DFT results

Ir(CH₂CHCH₂)₃* → Ir(CH₂CHCH₂)₂(CH₂CCH₂)* + H* on Ir(211) precovered with 2.2 CH₂CHCH₂/nm² (1.82 nm² cell) was studied in rev-vdW-DF2 (remark: this method missed its lab check on clean surfaces' barriers), where its reaction barrier measured from the adsorbed reactant equals 0.78 eV, its apparent activation energy relative to the gas-phase reactant equals -1.91 eV and its coverage-induced shift of the transition-state energy from its clean-surface value, both relative to the gas phase equals 2.38 eV.
Within LAK on r2SCAN geometries, an O atom (bonded to 2 In and 1 Zn; 2.66 Å from the defect) at an O vacancy (charge 0; the missing O was bonded to 4 In; nearest metals In at 1.8 Å, In at 2.1 Å, In at 2.2 Å, In at 2.8 Å and In at 3.5 Å) in amorphous In-Ga-Zn oxide (In:Ga:Zn = 4:1:1) (remark: such values missed their lab check; a learned potential made the glass; includes a lasting rearrangement of the glass) is found to have a ¹⁷O QCC (C_Q) of -2.55 MHz.
Within RPBE, B diffusion along the Σ5 (001) twist grain boundary in bcc Mo (remark: the same calculation in r2SCAN missed its lab check) is found to have a barrier to interstitial diffusion of B along [310] of 1.77 eV and a barrier to interstitial diffusion of B along [1̄30] of 1.77 eV.
fcc Au symmetric tilt Σ5 (310)/[001] GB with F solute (one solute atom per 0.54 nm²) was studied in r²SCAN (remark: not checked against measurements), where its E(solute at its most stable site on either fracture surface) − E(solute on a substitutional site in bulk Au) equals -1.15 eV.
amorphous TiN with one Ti atom replaced by Be (mean over sites) was studied in RPBE on r2SCAN geometries (remark: not checked against measurements; a learned potential made the glass; only 2 sites gave a value; sites were chosen for an easy hop of the host's atom), where its binding energy to a neighboring Ti vacancy (positive = attractive) equals -0.15 eV.
Within r2SCAN ΔSCF, a Si atom (bonded to 3 O at 1.63 to 1.65 Å and 1 Si at 2.41 Å; 1.5 Å from the defect's centre; 3.0 Å into the amorphous SiO2 from the electrode's outer plane) at an O vacancy (3.9 Å into the amorphous SiO2 from the electrode's outer plane) in a stack of amorphous SiO₂ capacitor with TaN(001) electrodes and 4.0 excess O atoms per nm² (remark: atoms' shifts narrowly missed their lab check; one small model of the interface; the shift's zero is unsure by a few tenths of an eV; the frozen core made Si's shifts 12% too large in test molecules) is found to have a shift in the silicon 2p core-electron binding energy from its mean between 3 and 5.5 Å from the metal in defect-free amorphous SiO₂ of -1.03 eV.
gaseous PtO(CH3)2(CO) was studied in ωB97M-V//ωB97X-D3(BJ), where its ground-state spin multiplicity (2S+1) equals 1.
Within r2SCAN+rVV10 on rescaled r2SCAN geometries, helium trapped by the iridium vacancy in IrAl [Pm3̄m, #221] (He next to 8 Al and 6 Ir) (remark: not checked against measurements; the real crystal is probably full of vacancies, unlike this ideal one) is found to have a binding energy Eb between the vacancy and the He interstitial (zero-point vibrations omitted, positive if binding is favourable) of 4.36 eV and a trapping energy of interstitial helium at the vacancy (positive if trapping is favourable, including r2SCAN zero-point energy) of 4.40 eV.
The reaction Ga(C2H5)3(g) + NH2* → NH(Ga(C2H5)2)* + C2H6(g) (exchange with a surface group; the two bonds swap partners) at a surface In atom on InN (101̄0) surface, otherwise clean (a neighbouring N bears H, 1.61 nm² cell) was studied in rev-vdW-DF2//r2SCAN+rVV10 (remark: not checked against measurements; a higher saddle may lie on the way; other bonds change too; the surface rearranged as it relaxed), where its activation energy from an intermediate equals 2.58 eV, its ETS relative to separated reactants equals 0.15 eV, its reverse reaction barrier measured from an intermediate equals 1.71 eV and its overall energy barrier including desorption (largest rise from any state to a later one) equals 2.58 eV.
Within r2SCAN+rVV10, the reaction O-GaEt2* + H2O2 → O-GaEt(OEt)* + H2O (oxidant's insertion; following O-H* + GaEt3 → O-GaEt2* + C2H6; the grafted Ga is bonded to one O and one OH of the surface) on low-cristobalite SiO₂(101) carrying 4.9 single (Q³) SiOH groups per 100 Å² (1.63 nm² cell) (remark: the saddle covers only a later part of the step) is found to have a zero-point correction to the activation barrier (from the start of the path) of -0.14 eV and a zero-point energy correction to the transition-state energy relative to the separated reactants of 0.01 eV.
Ru(acac)3 adsorbed on Ru(10-15) precovered with 5.9 CO per nm² (1.69 nm² cell, acac: acetylacetonate) was studied in rev-vdW-DF2, where its maximum C-O bond length within the adsorbate equals 1.39 Å and its C–H bond distance in the adsorbate equals 1.25 Å.
Within DD-r2SCAN, Hf on In's site next to a vacancy of Ga in InGaZnO4 [P2/m] (with its cations ordered, on the In site with 6 O neighbours at a mean 2.19 Å, net spin 1 μB at charge -1 and 0 μB at charge -2) (remark: from an extrapolated curve; such barriers missed their lab check, and real ones can be far lower) is found to have a classical hole capture barrier at charge -2 from the configuration coordinate diagram of 0.26 eV.
the aqueous cleavage of the Al-As bond of Al(OH)2(H2O)-AsH2 (a cluster model of AlAs) by OH⁻ (3 further explicit waters, etchant at 1 mol/L, hydrolysis) was studied in r2SCAN-D4/SMD//B3LYP-D4 (remark: this method missed its lab check; in ωB97M-V/SMD it lies below a neighboring minimum, so is no barrier from that side; includes the metal's uptake of water; the metal may hold too few waters), where its free energy of the hydrogen-transfer transition state TS2 with respect to the isolated reactants at 25 °C equals -74.4 kJ/mol.
Within rev-vdW-DF2, an ordered monolayer of the carboxylic acid C19H38O2 (R-COOH → RCOO* + ½ H2, R = octadecyl) on pristine (100) face of ZrN (3.82 molecules per nm², 2 per cell) (remark: this kind of calculation missed its lab check; such changes were mostly too negative) is found to have a work function shift relative to the uncoated surface of 0.14 eV.
Within HSE06 on r2SCAN geometries, a Zn atom (bonded to 4 O; 3.52 Å from the defect) at interstitial H (charge +1; as a hydroxyl; nearest metals Ga at 2.5 Å, Zn at 2.5 Å, Zn at 2.8 Å, Ga at 3.0 Å and Zn at 3.3 Å) in amorphous Ga-Zn-O with Ga:Zn = 1:2 (remark: such values missed their lab check; a learned potential made the glass; includes a lasting rearrangement of the glass) is found to have a ⁶⁷Zn quadrupolar coupling constant C_Q of 33.8 MHz.
the splitting of SiI₂CH₃* into CH₃* and SiI₂* on the Mo₅Si₃(110) surface with silicon as the outermost layer was studied in r2SCAN+rVV10//rev-vdW-DF2 (remark: not checked against measurements), where its surface reaction energy ΔE, each adsorbate in its own cell equals -0.27 eV.